Computed values

According to DFT-r2SCAN, hexagonal magnesium boron nitride (remark: without LO-TO splitting) has an ω$_{max}$(Γ) of 1848 cm⁻¹.

At the DFT-r2SCAN level, Mo3AlSi5 (C2) shows a density of 6.19 g cm⁻³, a decomposition energy (negative if stable) of -1 meV atom⁻¹, a cohesive energy of the solid of 5.33 eV/atom and an electronic density of states at the Fermi level N(E$_F$) of 0.24 per eV per atom.

According to r2SCAN, at 0 K, by one route, orthorhombic germanium difluoride (Pnma) has a spontaneous electric polarisation (P$_s$) of 0.0 μC/cm2.

According to DFT-r2SCAN, hexagonal SrIn$_3$ (P6$_3$/mmc) has an energy width of the hyperbolic regime of 0.00 eV, a chroma C* of 6, a CIELAB L* of 87, a CIE a* of 0.00, a b* component in CIE L*a*b* color space of 6 and a smallest principal value of ħω_p of 4.59 eV.

At the r2SCAN+rVV10 level, Ag2VO2(AsO4) (P-1) shows a maximum Brillouin figure of merit n⁷p²/(ρv) of 678 10⁻⁹ m² s/kg, a pressure dependence of the mean index of refraction d⟨n⟩/dP of 9.65 10⁻³ per GPa and a maximum M$_2$ (longitudinal acoustic mode) of 21 10⁻¹⁵ s³/kg.

At the r2SCAN with independent particles and optB86b-vdW's gap level, orthorhombic tin monoxide (Pca2$_1$) shows a high-frequency dielectric constant ε$_∞$ in the independent-particle approximation of 6.74 and a variation of the optical absorption onset with polarisation of 0.18 eV.

At the r2SCAN+rVV10 level, tetragonal YCu$_2$Si$_2$ (I4/mmm) shows an ω$_p$,min over all directions of 5.03 eV, a maximum plasma frequency over all directions of 5.08 eV, a root mean square Fermi velocity of 8.03 10⁵ m/s, a ρ$_{0λ}$ of 15.9 10⁻¹⁶ Ω m², a resistivity–mean free path product along the most favorable axis of 14.1 10⁻¹⁶ Ω m² and a worst-axis ρλ product of 16.9 10⁻¹⁶ Ω m².

At the r2SCAN+rVV10, for the best-conducting or the mean polarisation level, Ta2SbS4 (P-3m1) shows an energy of the lowest-lying plasmon mode for the most conducting or the mean polarization of 21.09 eV.

According to DFT-PBEsol, ReRh2 (Cmcm) has a coherence length ξ of the defect-free superconductor of 3595 nm, a λ⟨ω²⟩ of 181 meV², a clean-limit London penetration depth of 50 nm and an electron-phonon-coupling-weighted log-average phonon energy of 21.2 meV.

According to r2SCAN+rVV10, Ga3IrS3 (Cm) has a density of 6.54 g cm⁻³, a decomposition energy (negative if stable) of -29 meV atom⁻¹ and a cohesive energy of the solid of 4.44 eV/atom.

At the DFT-r2SCAN level, orthorhombic LiAgO (Cmme) shows a volume of 12 Å³/atom.

According to the free ion's multiplets, cubic YbGa$_3$ (Pm$\bar{3}$m) has an effective paramagnetic moment μ$_{eff}$ of the isolated f-electron ion at room temperature of 4.5 μB.

According to DFT-r2SCAN, hexagonal Zr$_5$Ga$_3$H (P6$_3$/mcm) has a magnetization M of 0.0 μB/atom.

At the HSE06+D3 level, orthorhombic Na$_9$H$_4$F$_5$ (Immm) shows a theoretical bandgap energy of 5.5 eV.

According to r2SCAN+rVV10, monoclinic In$_2$Te$_3$Se$_2$ (C2/m) has a volume of 33 Å³/atom.

According to DFT-r2SCAN, cubic W$_3$Mo$_4$Mn (Im$\bar{3}$m) has an E$_f$ of 0.0 eV/atom.